Computed values

The Se<sub>Si</sub>–Au<sub>Si</sub> center in diamond cubic Si (total spin moment of 2 μB in the +1 charge state and 1 μB in the 0 charge state) was studied in HSE06 + one-dimensional multiphonon theory (remark: the spin is unsure; from an extrapolated curve; such values missed their lab check badly, and real capture can be far faster), where its direct MPE hole capture cross section at 300 K (initial charge 0) equals 8.1e-17 cm², its direct MPE hole capture cross section at 150 K (initial charge 0) equals 2.1e-18 cm², its direct MPE hole capture cross section at 450 K (initial charge 0) equals 4e-16 cm², its hole trapping coefficient at 300 K via direct multiphonon emission, trap charge state 0 prior to capture equals 1.3e-09 cm³/s and its thermal activation energy of σ<sub>p</sub> near 300 K, hole capture by the defect in charge state 0 equals 0.12 eV.
Within r²SCAN + one-dimensional multiphonon theory with HSE06 coupling, the V<sub>O</sub>–Mg<sub>Hf</sub> center in monoclinic HfO<sub>2</sub> (P2<sub>1</sub>/c, monoclinic) (3-fold Hf-coordinated O site, mean distance 2.08 Å, total magnetic moment 0 μB for q = 0 and 1 μB for q = -1, metastable configuration for q = 0) (remark: such values missed their lab check badly, and real capture can be far faster) is found to have an electron capture cross section by direct multiphonon emission at 300 K for the defect in charge state 0 of 2.3e-15 cm².
Within DD-r²SCAN + one-dimensional multiphonon theory with HSE06 coupling, the Zn<sub>Ga</sub>–Mg<sub>Zn</sub> center in InGaZnO<sub>4</sub> (P2/m, monoclinic) (ordered-cation model, N↑ − N↓ equivalent to 1 μB at q = 0 and 0 μB at q = -1) (remark: the carrier changes its orbital on the way; from an extrapolated curve; near or past the s-wave limit, so it only shows fast capture; such values missed their lab check badly, and real capture can be far faster) is found to have a direct MPE hole capture cross section at 300 K (initial charge -1) of 1.8e-13 cm².
The Te<sub>i</sub> defect in zinc-blende CdTe (total spin moment of 0 μB in the +2 charge state and 1 μB in the +1 charge state) was studied in HSE06 + one-dimensional multiphonon theory (remark: the same atoms are lower as another defect; one vibration describes it poorly; such values missed their lab check badly, and real capture can be far faster), where its direct MPE hole capture cross section at 300 K (initial charge +1) equals 1.7e-23 cm², its direct MPE hole capture cross section at 450 K (initial charge +1) equals 5.3e-21 cm², its hole trapping coefficient at 300 K via direct multiphonon emission, trap charge state +1 prior to capture equals 2.2e-16 cm³/s and its thermal activation energy of σ<sub>p</sub> near 300 K, hole capture by the defect in charge state +1 equals 0.45 eV.
Be on Ga's site next to a vacancy of Ga in wurtzite GaN (P63mc) (net spin 3 μB at charge -1 and 2 μB at charge -2, in a metastable form at charge -2) was studied in DD-r²SCAN + one-dimensional multiphonon theory with HSE06 coupling (remark: the spin is unsure; the carrier changes its orbital on the way; from an extrapolated curve; such values missed their lab check badly, and real capture can be far faster), where its electron capture cross section by direct multiphonon emission at 300 K for the defect in charge state -1 equals 1.5e-24 cm².
Within HSE06 + one-dimensional multiphonon theory, Mg on Ti's site in anatase TiO2 (I41/amd) (net spin 1 μB at charge -1 and 0 μB at charge -2) (remark: one charge is never the lowest (negative U); the host also self-traps holes; from an extrapolated curve; near or past the s-wave limit, so it only shows fast capture; such values missed their lab check badly, and real capture can be far faster) is found to have a direct MPE hole capture cross section at 300 K (initial charge -2) of 5.3e-14 cm², a direct MPE hole capture cross section at 150 K (initial charge -2) of 1.1e-13 cm², a direct MPE hole capture cross section at 450 K (initial charge -2) of 3.6e-14 cm², a hole trapping coefficient at 300 K via direct multiphonon emission, trap charge state -2 prior to capture of 5.1e-07 cm³/s and a thermal activation energy of σ<sub>p</sub> near 300 K, hole capture by the defect in charge state -2 of -0.03 eV.
The B<sub>Si</sub> defect in 3C-SiC (F-43m, cubic) (total spin moment of 1 μB in the 0 charge state and 0 μB in the -1 charge state) was studied in HSE06 + one-dimensional multiphonon theory (remark: such values missed their lab check badly, and real capture can be far faster), where its electron capture cross section by direct multiphonon emission at 300 K for the defect in charge state 0 equals 6.9e-17 cm², its electron capture cross section by direct multiphonon emission at 150 K for the defect in charge state 0 equals 5.3e-17 cm², its electron capture cross section by direct multiphonon emission at 450 K for the defect in charge state 0 equals 1e-16 cm², its C<sub>n</sub> (300 K, direct multiphonon capture, defect charge q = 0 before capture) equals 1.4e-09 cm³/s and its local Arrhenius activation energy of the electron-capture cross-section σ<sub>n</sub> at about 300 K, trap charge 0 before capture equals 0.02 eV.
Mg on Hf's site next to interstitial H in HfZrO4 (Pc) (net spin 1 μB at charge -2 and 0 μB at charge -3) was studied in HSE06 + one-dimensional multiphonon theory (remark: one charge is never the lowest (negative U); the pair isn't bound at some charges; one vibration describes it poorly; from an extrapolated curve; such values missed their lab check badly, and real capture can be far faster), where its electron capture cross section by direct multiphonon emission at 300 K for the defect in charge state -2 equals 8.1e-22 cm², its electron capture cross section by direct multiphonon emission at 450 K for the defect in charge state -2 equals 4.9e-20 cm², its C<sub>n</sub> (300 K, direct multiphonon capture, defect charge q = -2 before capture) equals 7.1e-15 cm³/s and its local Arrhenius activation energy of the electron-capture cross-section σ<sub>n</sub> at about 300 K, trap charge -2 before capture equals 0.30 eV.
Within r²SCAN + one-dimensional multiphonon theory with HSE06 coupling, the O<sub>N</sub>–B<sub>Si</sub> center in beta-Si<sub>3</sub>N<sub>4</sub> (3-fold Si-coordinated N site, mean distance 1.73 Å, total magnetic moment 0 μB for q = 0 and 1 μB for q = -1) (remark: one charge is never the lowest (negative U); such values missed their lab check badly, and real capture can be far faster) is found to have an electron capture cross section by direct multiphonon emission at 300 K for the defect in charge state 0 of 2.7e-17 cm².
The Al<sub>i</sub> defect in wurtzite AlN (P6<sub>3</sub>mc, hexagonal) (total spin moment of 0 μB in the +1 charge state and 1 μB in the 0 charge state) was studied in HISS + one-dimensional multiphonon theory with HSE06 coupling (remark: other routes probably dominate; such values missed their lab check badly, and real capture can be far faster), where its electron capture cross section by direct multiphonon emission at 300 K for the defect in charge state +1 equals 2.8e-15 cm².
Within HISS + one-dimensional multiphonon theory with HSE06 coupling, the H<sub>i</sub>–Li<sub>Ga</sub> center in monoclinic Ga<sub>2</sub>O<sub>3</sub> (4-fold O-coordinated Ga site, mean distance 1.84 Å, total magnetic moment 2 μB for q = +1 and 1 μB for q = 0) (remark: from an extrapolated curve; other routes probably dominate; such values missed their lab check badly, and real capture can be far faster) is found to have an electron capture cross section by direct multiphonon emission at 300 K for the defect in charge state +1 of 1.4e-24 cm².
The Ag<sub>Zr</sub> defect in monoclinic ZrO<sub>2</sub> (P2<sub>1</sub>/c, monoclinic) (total spin moment of 0 μB in the -1 charge state and 1 μB in the -2 charge state) was studied in HSE06 + one-dimensional multiphonon theory (remark: the host also self-traps holes; other routes probably dominate; such values missed their lab check badly, and real capture can be far faster), where its direct MPE hole capture cross section at 300 K (initial charge -2) equals 1.5e-16 cm², its direct MPE hole capture cross section at 150 K (initial charge -2) equals 9.5e-17 cm², its direct MPE hole capture cross section at 450 K (initial charge -2) equals 2.8e-16 cm², its hole trapping coefficient at 300 K via direct multiphonon emission, trap charge state -2 prior to capture equals 9.6e-10 cm³/s and its thermal activation energy of σ<sub>p</sub> near 300 K, hole capture by the defect in charge state -2 equals 0.03 eV.
Within HSE06 + one-dimensional multiphonon theory, the V<sub>O</sub>–Y<sub>Al</sub> center in corundum (Al<sub>2</sub>O<sub>3</sub>) (total spin moment of 0 μB in the 0 charge state and 1 μB in the -1 charge state) (remark: such values missed their lab check badly, and real capture can be far faster) is found to have an electron capture cross section by direct multiphonon emission at 300 K for the defect in charge state 0 of 1.8e-16 cm², an electron capture cross section by direct multiphonon emission at 150 K for the defect in charge state 0 of 2.8e-16 cm², an electron capture cross section by direct multiphonon emission at 450 K for the defect in charge state 0 of 1.3e-16 cm², a C<sub>n</sub> (300 K, direct multiphonon capture, defect charge q = 0 before capture) of 3.4e-09 cm³/s and a local Arrhenius activation energy of the electron-capture cross-section σ<sub>n</sub> at about 300 K, trap charge 0 before capture of -0.02 eV.
Within DD-r²SCAN + one-dimensional multiphonon theory with HSE06 coupling, Al on Ge's site next to In on Ge's site in diamond-cubic Ge (Fd-3m) (net spin 1 μB at charge -1 and 0 μB at charge -2) (remark: the pair isn't bound at some charges; the carrier changes its orbital on the way; such values missed their lab check badly, and real capture can be far faster) is found to have an electron capture cross section by direct multiphonon emission at 300 K for the defect in charge state -1 of 3.1e-17 cm².
The Ta<sub>Ge</sub> defect in rutile GeO<sub>2</sub> (total spin moment of 0 μB in the +1 charge state and 1 μB in the 0 charge state) was studied in r²SCAN + one-dimensional multiphonon theory with HSE06 coupling (remark: one charge would lose its carrier to a band; other routes probably dominate; such values missed their lab check badly, and real capture can be far faster), where its electron capture cross section by direct multiphonon emission at 300 K for the defect in charge state +1 equals 2.2e-20 cm².
Within r²SCAN + one-dimensional multiphonon theory with HSE06 coupling, the V<sub>Ga</sub>–S<sub>As</sub> center in zinc-blende GaAs (F-43m, cubic) (total spin moment of 1 μB in the -1 charge state and 0 μB in the -2 charge state) (remark: other routes probably dominate; such values missed their lab check badly, and real capture can be far faster) is found to have an electron capture cross section by direct multiphonon emission at 300 K for the defect in charge state -1 of 1.6e-24 cm².
The Al<sub>B</sub> defect in h-BN (total spin moment of 1 μB in the -1 charge state and 0 μB in the -2 charge state) was studied in DD-r²SCAN + one-dimensional multiphonon theory with HSE06 coupling (remark: one charge is never the lowest (negative U); the repulsion is overstated; such values missed their lab check badly, and real capture can be far faster), where its electron capture cross section by direct multiphonon emission at 300 K for the defect in charge state -1 equals 5.5e-19 cm².
Within DD-r²SCAN + one-dimensional multiphonon theory with HSE06 coupling, the Na<sub>i</sub>–Hf<sub>Si</sub> center in α-quartz SiO<sub>2</sub> (total spin moment of 1 μB in the 0 charge state and 0 μB in the -1 charge state) (remark: one charge is never the lowest (negative U); one vibration describes it poorly; near or past the s-wave limit, so it only shows fast capture; such values missed their lab check badly, and real capture can be far faster) is found to have an electron capture cross section by direct multiphonon emission at 300 K for the defect in charge state 0 of 1.1e-13 cm².